Simulation summary

HSE06 run on m-hafnium oxide, point defect S_O, on O bonded to 3 Hf at 2.08 Å on average, magnetization 0 μB per cell at charge +4 and 1 μB per cell at charge +3, not the lowest-energy form at charge +3 (remark: it has rearranged away from the named sites; the same atoms are lower as another defect; one charge is never the lowest (negative U); such values missed their lab check) finished: emission linewidth at 0 K for electron capture by the +4 charge state = 0.47 eV